Computed values

According to DFT-r2SCAN, K2Ni2ZrS4 (P-1) has a computed smallest direct gap of 0.11 eV.

According to DFT-r2SCAN, Fr2Sn(NH2)6 (P-3, no. 147) has an abs(CQ) for N of 3.28 MHz and a highest NQR transition frequency for N of 3.00 MHz.

At the DFT-r2SCAN level, Zr2Bi (C2/m, no. 12) shows an enthalpy of formation of -0.37 eV atom⁻¹.

At the r2SCAN+rVV10 level, CsGeI3 (R3m) shows a modulus of rigidity of 9.1 GPa, an elastic modulus (E) of 22.3 GPa, a Poisson's ratio of 0.23, a D_calc of 4.63 g/cm3, a bulk modulus of 13.7 GPa and a universal anisotropy index A^U of 0.36.